First-principles data

Ba₂NdMoO₆ (space group P-1)
functional: r2SCAN+U
Mo quadrupolar coupling magnitude: 3.53 MHz
highest Mo NQR frequency: 1.06 MHz

demicheleite-(I) (BiSI) (space group Pnma)
functional: r2SCAN+rVV10
S quadrupolar coupling magnitude: 9.48 MHz
highest S NQR frequency: 5.13 MHz
electric field gradient V_zz at I: -26.4 ×10²¹ V/m²
η of the EFG at I: 0.59
I quadrupolar coupling magnitude: 440 MHz
highest I NQR frequency: 124 MHz

ScPd₂InGa₂ (space group P-3m1)
functional: r²SCAN
Pd quadrupolar coupling magnitude: 99.5 MHz
highest Pd NQR frequency: 29.9 MHz
electric field gradient V_zz at In: -7.82 ×10²¹ V/m²
η of the EFG at In: 0.00
In quadrupolar coupling magnitude: 146 MHz
highest In NQR frequency: 24.3 MHz

TmMn₂Ge₂ (space group I4/mmm)
functional: r²SCAN
Ge quadrupolar coupling magnitude: 40.0 MHz
highest Ge NQR frequency: 6.66 MHz

LaAlS3 (space group P21/c)
functional: r²SCAN
Al quadrupolar coupling magnitude: 2.40 MHz
highest Al NQR frequency: 0.699 MHz

Hf2Pt9Zn (space group P4/mmm)
functional: r²SCAN
Zn quadrupolar coupling magnitude: 1.67 MHz
highest Zn NQR frequency: 0.502 MHz

NaCeCuCl₆ (space group C2/c)
functional: r2SCAN+rVV10
Cu quadrupolar coupling magnitude: 63.3 MHz
highest Cu NQR frequency: 31.7 MHz

Zr₂NbPt (space group P4/mmm)
functional: r²SCAN
Nb quadrupolar coupling magnitude: 65.9 MHz
highest Nb NQR frequency: 11.0 MHz